Calculated properties

| compound | space group | case | method | remark | result |
|---|---|---|---|---|---|
| ferroelectric o-phase (Pca21) Hf0.5Zr0.5O2 (111) layer between two grounded Ru (0001) contacts | - | 6 cation planes thick, ordered alloy, hcp Ru strained to fit the film, abrupt single-domain model, polarization counted from cubic fluorite, with Mg in place of all the outermost cations and 1 O removed for each outermost cation at its top interface, polarized away from the top interface, at the interface that the polarization points toward | r2SCAN+rVV10 | not checked against measurements | density of atomic contacts across the interface between film-side Hf and electrode-side Ru 13.3 per nm²; shortest contact distance between film Hf and electrode Ru atoms 3.01 angstrom; average Hf–Ru contact length (Hf in the film, Ru in the electrode) 3.33 angstrom |
| O vacancy with 2 Al substituting for 2 neighboring Hf near the a-HfO2/a-InGaZnO4 interface | - | in the amorphous HfO2, 0.0 Å away from interface 1 | r²SCAN | one site in one model; includes a wider rearrangement of the stack; a lower structure may be missing; not checked against measurements | passivation reaction energy (negative if exothermic) exchanging atoms with fcc Al and hcp Hf (Fermi level at mid-gap of amorphous InGaZnO4) 6.49 eV |
| fluorinated monoclinic HfO2(001), with 7.6 bridging F per nm² | - | surface Hf atom (bonded to 4 O and 2 F, and to Cl of the adsorbate; 1.0 Å below the adsorbate-free surface's top heavy atom) beside intact adsorbed ZrCl4, coverage 0.95 per nm² | r2SCAN+rVV10 | one of several forms of this termination; the surface is metastable, as it has a lower form | minimum bond distance r_min(Hf–O) 1.93 angstrom; largest bond length d(Hf–O) 2.26 angstrom; minimum bond distance r_min(Hf–F) 2.09 angstrom; largest bond length d(Hf–F) 2.17 angstrom; interatomic distance of the Hf-Cl bond (substrate to adsorbate) 2.66 angstrom |
| amorphous Ga-Zn oxide (Ga:Zn = 5:1) | - | Ga atom (bonded to 5 O; 2.03 Å from the defect) at an O vacancy holding one H (charge +1; as H on metal; the missing O was bonded to 3 Ga; nearest metals Ga at 1.8 Å, Ga at 1.8 Å, Ga at 2.0 Å, Zn at 2.9 Å and Ga at 3.0 Å) | LAK on r2SCAN geometries | such values missed their lab check; a learned potential made the glass | ⁷¹Ga quadrupolar coupling constant C_Q -15.2 MHz |
| reaction Ni(iPr-dad)2(g) + 10 CH3CH2OH(g) → Ni(s) + 10 CH2CHOH(g) + 4 HCN(g) + 12 CH4(g) | - | iPr-dad: 1,4-diisopropyl-1,4-diazabutadiene | r2SCAN+rVV10//rev-vdW-DF2 | this method missed its lab check, putting depositions too far uphill | reaction energy without zero-point or thermal corrections 10.80 eV; reaction Gibbs energy at 200 °C with all gaseous species at partial pressures of 1 bar -1.80 eV; reaction Gibbs energy at 300 °C with all gaseous species at partial pressures of 1 bar -4.07 eV; reaction Gibbs energy at 400 °C with all gaseous species at partial pressures of 1 bar -6.33 eV |
| anatase TiO2 | I41/amd | Co substitutional on Ti, μ_tot(q = -1) = 4 μB, μ_tot(q = -2) = 3 μB | HSE06 + one-dimensional multiphonon theory | the host also self-traps holes; from an extrapolated curve; other routes probably dominate; such values missed their lab check badly, and real capture can be far faster | hole capture cross section by direct multiphonon emission at 300 K for the defect in charge state -2 5.8e-20 cm²; hole capture cross section by direct multiphonon emission at 150 K for the defect in charge state -2 3.5e-20 cm²; hole capture cross section by direct multiphonon emission at 450 K for the defect in charge state -2 1.8e-19 cm²; hole capture coefficient Cp at 300 K by direct multiphonon capture, initial charge state -2 5.6e-13 cm³/s; activation energy of the hole capture cross section near 300 K for charge state -2 0.05 eV |
| gaseous SnHMe3 | - | name: hydridotrimethyltin | G0W0@ωB97X-D3(BJ)//ωB97X-D3(BJ) | not checked against measurements | ionization energy of occupied level 2, counted from the highest, degenerate levels grouped 10.8 eV; ionization energy of occupied level 3, counted from the highest, degenerate levels grouped 13.9 eV; ionization energy of occupied level 4, counted from the highest, degenerate levels grouped 14.2 eV; ionization energy of occupied level 5, counted from the highest, degenerate levels grouped 15.5 eV; ionization energy of occupied level 6, counted from the highest, degenerate levels grouped 21.9 eV; ionization energy of occupied level 7, counted from the highest, degenerate levels grouped 22.4 eV |
| single Si adatom on uncoated InAs(110) | - | - | transition-state theory on rev-vdW-DF2 with r2SCAN+rVV10's prefactor | the same calculation in r2SCAN+rVV10 missed its lab check on barriers; the adatom is metastable, as it's lower once it enters or rearranges the surface | per-path rate constant for hopping in the direction with the second-lowest barrier at 25 °C 0.054 s⁻¹; per-path rate constant for hopping in the direction with the second-lowest barrier at 100 °C 43 s⁻¹; per-path rate constant for hopping in the direction with the second-lowest barrier at 250 °C 86000 s⁻¹; per-path rate constant for hopping in the direction with the second-lowest barrier at 400 °C 5.9e+06 s⁻¹ |
| 4H-SiC | - | interstitial As, 4H, q = +5, without phonon-carrier scattering, isotropic average | PBEsol (partly with r2SCAN force constants) + T-matrix and Boltzmann transport | the same calculation in r2SCAN missed its lab check on dopants that give free carriers; the defect's scattering is probably a little low; from a small supercell, whose images affect the defect strongly | defect density threshold for 10% suppression of κph at T = 300 K 2.9e+18 cm^-3; defect density threshold for 50% suppression of κph at T = 300 K 4.3e+19 cm^-3 |
| Ru(CO)3* dissociation into Ru(CO)2* and CO* on the Al/Ru-terminated RuAl(110) surface | - | - | harmonic transition-state theory on rev-vdW-DF2 | this method missed its lab check on barriers | log10 of the rate constant of the forward reaction in s⁻¹ at 200 °C 11.9; log10 of the rate constant of the forward reaction in s⁻¹ at 300 °C 12.0; log10 of the rate constant of the forward reaction in s⁻¹ at 400 °C 12.1; lg(k_rev/s⁻¹) at 300 °C, site-normalised, unit coverages 9.6 |
| Si-O bond breaking by acid hydrolysis (H3O⁺, aqueous) in the SiF3-OSiH3 cluster model of SiO2 | - | extra explicit waters: 2, etchant: 1 M, mechanism: associative | r2SCAN-D4/SMD//B3LYP-D4 | this method missed its lab check; the change with temperature is unreliable; probably too high, as the hydronium must stay beside the bond | log10(k_Eyring/s⁻¹) per bond at 80 °C with 1 mol/L etchant 2.1; log10(k_Eyring/s⁻¹) per bond at 160 °C with 1 mol/L etchant 2.4 |
| amorphous In-Ga-Zn oxide (In:Ga:Zn = 2:1:3) | - | O atom (of a hydroxyl; neighbours Ga at 1.83 Å (which has 4 O), Zn at 2.11 Å (5 O), In at 2.47 Å (4 O); H at 1.015 Å; 1.02 Å from the defect) at interstitial H (charge -1; as a hydroxyl; nearest metals Ga at 2.3 Å, Zn at 2.6 Å, Ga at 2.6 Å, In at 2.8 Å and In at 2.8 Å) | r²SCAN | not checked against measurements; a learned potential made the glass; metals trap two of the electrons, and in HSE06 such forms are almost never as stable as charge +1; includes a lasting rearrangement of the glass; without the cell's charged background, about 0.2 eV higher per unit of positive charge; with the core hole its sign may differ | O 1s binding energy shift in the initial-state approximation, relative to the O mean in the pristine film 0.19 eV; initial-state ΔBE(O 1s) vs. the same atom without the defect -0.22 eV |
| wurtzite AlN | P63mc | Se substitutional on N, charge 0, spin 1/2, about Cs symmetry, nucleus: N with 4 Al at 1.88 to 1.89 Å, 1.89 Å from the atom with the most spin | PBEsol on HSE06 geometries | - | a_iso(¹⁴N) 26.7 MHz; nitrogen-14 anisotropic hyperfine parameter (A∥ − a)/2 0.98 MHz; ¹⁴N quadrupole coupling constant e²qQ/h -0.48 MHz; N↑ − N↓ in the atom's Voronoi cell 0.032 electrons |
| gas-phase ReCl5···Al(CH3)3 adduct formed prior to ligand exchange to Re(CH3)Cl4 and Al(CH3)2Cl | - | triplet spin state | PBE0-D3(BJ)//ωB97X-D3(BJ) | not checked against measurements; strong spin-orbit coupling is left out | ΔH_298 with respect to the isolated reactants -36.2 kJ/mol |
| α-cristobalite SiO2(101) with a single-silanol density of 4.9 nm⁻² | - | reaction O-Zr(NMe2)2(OH)* + H2O → O-Zr(NMe2)(OH)2* + HNMe2 (co-reactant's ligand exchange; following O-H* + Zr(NMe2)4 → O-Zr(NMe2)3* + HNMe2 and then O-Zr(NMe2)3* + H2O → O-Zr(NMe2)2(OH)* + HNMe2; the grafted Zr is bonded to one O and one OH of the surface), 1.63 nm² surface cell | HSE06-D3(BJ)//r2SCAN+rVV10 | - | calculated electronic gap of the thin slab model with its surface states prior to the reaction step 4.97 eV; energy of the slab's highest occupied state with respect to vacuum prior to reaction -5.99 eV; lowest unoccupied orbital energy of the unreacted slab on the vacuum scale -1.02 eV; calculated thin-slab Eg at the TS including surface states 5.04 eV; calculated final-state band gap Eg of the thin slab (with surface states, without any gas-phase product) 5.08 eV; vacuum-aligned highest occupied eigenvalue of the slab in the final state without any gas-phase product -6.24 eV |
| amorphous Ga-Zn-O with Ga:Zn = 1:5 | - | O atom (neighbours Ga at 1.87 Å (which has 4 O), Zn at 1.91 Å (4 O), Zn at 2.02 Å (5 O); 2.56 Å from the defect) at an O vacancy with one H 2.5 Å away (charge -1; as H on metal; the missing O was bonded to 1 Ga and 3 Zn; the metals nearest to the vacant site are Ga at 1.6 Å, Zn at 1.6 Å, Zn at 1.7 Å, Zn at 2.5 Å and Ga at 3.2 Å) | LAK on r2SCAN geometries | such values missed their lab check; a learned potential made the glass; metals trap two of the electrons, and in HSE06 such forms are almost never as stable as charge +1 | ¹⁷O quadrupolar coupling constant C_Q 5.13 MHz; electric-field-gradient (EFG) asymmetry η 0.53 |
| bare GaSb(110) | - | reaction In (adatom) + Ga (top layer) → In (top layer) + Ga (adatom) (incorporation of an adatom), surface cell area 1.58 nm² | RPBE//r2SCAN+rVV10 | not checked against measurements; includes a rearrangement of the surface | ΔE_inc (negative if favourable) 0.36 eV |
| bilayer of GaSe-type In2SeTe (Te-In-In-Se from the bottom) on GaSe-type In2SeTe (Se-In-In-Te from the bottom) in AbbA AccA stacking | - | stacking sequence read from the bottom up, capital letters denote anions | r2SCAN+rVV10 | not checked against measurements | energy difference from the AbbA BaaB stacking 90.22 meV per unit cell; interlayer distance between facing atomic planes 4.205 angstrom |
| reaction Ti(CH3)2Cp2(g) + SiH3N(CH3)2(g) → TiSi(s) + 16/7 CpH(g) + HN(CH3)2(g) + H2(g) + 4/7 CH4(g) | - | - | ωB97M(2) with measured sublimation enthalpies and rev-vdW-DF2's formation energy of the solid | the same calculation in ωB97M-V missed its lab check | heat of reaction at 298 K (ΔH) 0.80 eV |
| amorphous mixed oxide of indium, gallium and zinc in the atomic proportions 1:1:4 | - | nearest metal to an H on metal at an O vacancy holding one H (charge -1; with two electrons trapped on metals) | HSE06 on r2SCAN geometries | such values missed their lab check; a learned potential made the glass; most sites may ionize in a larger cell; some sites include a lasting rearrangement of the glass; most sites are probably less stable than at charge +1 | magnitude of the ⁶⁷Zn quadrupole coupling constant C_Q, averaged over 16 sites where the metal is Zn 23.4 MHz; minimum magnitude of the ⁶⁷Zn quadrupolar coupling constant C_Q over 16 sites where that atom is Zn 7.0 MHz; 16-site maximum of the magnitude of C_Q = eQV_zz/h for Zn-67 where the atom in question is Zn 51.1 MHz; ⁶⁷Zn C_Q magnitude std. dev. (1σ, 16 Zn sites) 10.6 MHz; site-averaged ⁶⁷Zn quadrupolar coupling magnitude abs(C_Q) over 3 sites bonded to 2 O and 1 H 36.5 MHz; site-averaged ⁶⁷Zn quadrupolar coupling magnitude abs(C_Q) over 12 sites bonded to 3 O and 1 H 20.6 MHz |
| AlH(CH3)2* → Al(CH3)2* + H* on Ta-precovered, Al-terminated Al3Ta(110) (17.9 Ta/nm²) | - | 1.4 nm² surface supercell | RPBE//rev-vdW-DF2 | this method puts whole depositions too far uphill; it may split as it lands | reaction energy at infinite separation of the adsorbed species -0.56 eV |
| SiH3SiHSiH3 adsorbed on Co/Si-terminated CoSi(100) precovered with 8.5 Cl per nm² | - | 1.17 nm² cell | rev-vdW-DF2 | this method missed its lab check on clean surfaces; the surface itself rearranges; the layer rearranges into a higher form than its reference, and a lower one may exist | formation energy relative to SiH4(g) and H2(g) 0.10 eV; coverage-induced change in adsorption energy from the clean surface (positive if weaker) 3.60 eV |
| aqueous cleavage of the Si-Si bond of SiF3-SiH2PH2 (a cluster model of phosphorus-doped silicon) by water | - | associative pathway in pure water, 3 extra explicit H2O | LC-ωPBE-D3(BJ)/SMD//B3LYP-D4 | this method missed its lab check | effective activation Gibbs energy at 25 °C (maximum rise above the lowest preceding minimum, reactants included) 103.4 kJ/mol; log10 of the pseudo-first-order Eyring rate constant per bond in s⁻¹ at 25 °C in pure water -5.3 |
| RP-phase Sr4Ti3O10 co-doped with 1 La at the Sr site and 1 Sc at the Ti site per 2 f.u. | - | lowest-energy ordering found, stress-free, P1 symmetry, axes from the undistorted Ruddlesden-Popper structure (a ≤ b), single-domain clamped crystal at 0 K | PBEsol | the same calculation in r2SCAN+rVV10 missed its lab check; the Ruddlesden-Popper cell can't hold tilts that may lower it; the cell is polar, so this may be a frozen ferroelectric's response | ΔD/(ε0 ΔE) along a between E = ±1 MV/cm 121; dielectric polarisation induced along a by a 1 MV cm⁻¹ field in the lower-permittivity sense 10.14 μC/cm2; dielectric energy density under 1 MV/cm applied in the less polarizable sense along a 4.55 J/cm³; field-induced polarization along a at 1 MV/cm (softer sense) 11.16 μC/cm2; volumetric energy density on charging to 1 MV cm⁻¹ in the dielectrically softer sense along a 5.51 J/cm³ |